Calculated properties

Task: estimate the DFT (PBEsol) result for SnFeMn2 (Cmcm).
Answer: average DOS within approximately ±0.4 eV of the Fermi level 0.866 states/eV per atom, near-EF spin polarization 19.55 %, largest atomic spin magnetic moment 1.721 Bohr magnetons and mixing enthalpy with respect to P63/mmc Mn3Sn and P63/mmc Fe3Sn -15.77 meV/atom

Task: estimate the HSE06 hybrid DFT result for the Au_Mg defect in Zn2BeMgO4 (I-42m) (substitution level 1/4) (remark: doubtful: a hybrid seldom loses a moment, so this one has probably kept a false state from its start).
Answer: calculated largest spacing between adjacent energy levels near the Fermi level 1.856 eV, calculated gap between the highest occupied and lowest unoccupied levels 0.000 eV, total spin magnetic moment of the cell 0.000 Bohr magnetons and largest atomic spin magnetic moment 0.000 Bohr magnetons

Task: estimate the HISS result for the Ca_Sr defect in Mg5Sr (P6/mmm) (substitution level 1/12).
Answer: average DOS within approximately ±0.4 eV of the Fermi level 0.475 states/eV per atom

Task: estimate the DFT (PBEsol) result for Sc3ZnN (R-3c).
Answer: enthalpy of formation -1.07 eV/atom

Task: estimate the r2SCAN meta-GGA result for the neutral As_Sc defect (5-fold site) in Sc10As3Se3 (P-62m) (32 atoms per supercell).
Answer: average DOS within approximately ±0.4 eV of the Fermi level 0.708 states/eV per atom

Q: What does HSE06 hybrid DFT give for the neutral V_Si defect (site 3 of 11) in Ge4Si11C (Pm) (pure-element reservoirs, 32-atom supercell) (remark: doubtful: it includes the strain energy of another functional's geometry)?
A: The formation enthalpy is 2.96 eV.

Task: estimate the HSE06 hybrid DFT result for the Mg_Ag defect in AlCuAg2Sc4 (R-3m) (substitution level 1/8).
Answer: ΔE_sub 0.46 eV

Task: estimate the DFT (PBEsol) result for a Pd2Sr2Ba(100) slab (Cmc21) (8.9 Å thin film).
Answer: E_surf 0.64 J/m^2

Task: estimate the r2SCAN+rVV10 result for NiAs-type titanium monoselenide.
Answer: average DOS within approximately ±0.4 eV of the Fermi level 0.644 states/eV per atom

Task: estimate the r2SCAN meta-GGA result for a Sn2Sc6O(111) slab (Fm-3m) (15.3 Å thin film).
Answer: E_surf 1.19 J/m^2

Q: What does MS-PBEl give for an Ag2Te3(010) slab (Immm) (8.7 Å thin film) (remark: doubtful: it includes the strain energy of another functional's geometry)?
A: The E_surf is 0.35 J/m^2.

Q: What does DFT (PBEsol) give for the neutral V_Ba defect (8-fold site) in BiBa2 (I4/mmm) (30 atoms per supercell)?
A: The average DOS within approximately ±0.4 eV of the Fermi level is 0.586 states/eV per atom.

Task: estimate the r2SCAN+D3(BJ)-ATM result for the Sn_Al defect in Al2GaInP4 (I-42m) (substitution level 1/16) (remark: doubtful).
Answer: ΔE_sub 2.44 eV

Task: estimate the HSE06 hybrid DFT result for Mn3RhSe8 (P-3m1).
Answer: calculated band gap 0.00 eV

Q: What does HISS+SOC give for a (11-20)-oriented surface of KLaS2 (potassium lanthanum sulfide) (R-3m) (12.7 Å thin film)?
A: The calculated smallest valence-to-conduction band gap at the same k-point is 3.619 eV.

Q: What does r2SCAN meta-GGA give for O substituting for C in V3C (Cmcm) (1 in 6)?
A: The unit-cell parameter a is 2.972 Å, the b lattice parameter is 8.576 Å, the lattice parameter c is 6.800 Å, the doped-site bond distance d_avg, averaged over the 9 nearest neighbours is 2.362 Å and the change in average atomic volume is 1.026 %.

Q: What does SG4 give for the Sn_Al defect in Al2TiSr3O9 (P-3m1) (substitution level 1/6)?
A: The average DOS within approximately ±0.4 eV of the Fermi level is 0.505 states/eV per atom.

Q: What does r2SCAN meta-GGA give for the As_Si defect in GaMo6Si (Pm-3) (substitution level 1/4)?
A: The ΔE_sub is 0.92 eV.

Q: What does PET-OMAD-S (machine-learned potential) give for the Ga_Si defect (site 8 of 10) in SnSi5 (P1) (substitution level 1/30)?
A: The ΔE_sub is 0.02 eV.

Q: What does r2SCAN meta-GGA give for Ag3CdHg2P3S12 (C2)?
A: The enthalpy of formation is -0.33 eV/atom.

Q: What does r2SCAN+SOC give for a Pt2Ca2Ge(100) slab (Fdd2) (4.9 Å thin film)?
A: The E_vac − EF is 3.57 eV.

Q: What does r2SCAN meta-GGA give for the Ru_Co defect in Ga6CoBa (P4/mmm) (substitution level 1/4)?
A: The ΔE_sub is -0.35 eV.

Q: What does HSE06 hybrid DFT give for a (110)-oriented slab of Au4PdCa5 (thickness of about 8 Å, with substitution of the outermost Au by Ag)?
A: The calculated band gap is 0.00 eV.

Task: estimate the HSE06 hybrid DFT result for Ga2Cu2ScY (P-3m1).
Answer: average DOS within approximately ±0.4 eV of the Fermi level 0.374 states/eV per atom

Q: What does TM give for Zr4AsSe3S2 (C2/m) (remark: doubtful: it includes the strain energy of another functional's geometry)?
A: The mixing enthalpy with respect to C2/m Zr4AsSe5 and C2/m Zr4AsS5 is -2.713 meV/atom.

Q: What does r2SCAN meta-GGA give for Cu6Pt3Ni5Co2 (P1)?
A: The magnetic moment per atom is 0.51 Bohr magnetons per atom.

Q: What does DFT (PBEsol) give for the (001) surface of FePt2 (I4/mmm) (11.3 Å film)?
A: The E_vac − EF is 5.25 eV.

Task: estimate the DFT (PBEsol) result for a VNb2TaN4(11-20) slab (P3m1) (4.3 Å thin film).
Answer: E_vac − EF 3.89 eV

Task: estimate the rev-vdW-DF2+SOC result for the (100) surface of CrAs2 (C2/m) (3.8 Å film).
Answer: E_vac − EF 4.69 eV

Q: What does MACE-MPA-0 (machine-learned potential) give for NiCu5Al6 (Cmmm)?
A: The enthalpy of formation is -0.25 eV/atom.

Q: What does r2SCAN meta-GGA give for a VTa2O6(010) slab (C2/m) (5.6 Å thin film)?
A: The calculated band gap is 0.41 eV.

Q: What does DFT-LDA give for the Ge_Ni defect in L12 Ni3Mn (Pm-3m) (substitution level 1/24) (remark: doubtful: it includes the strain energy of another functional's geometry)?
A: The ΔE_sub is -1.06 eV.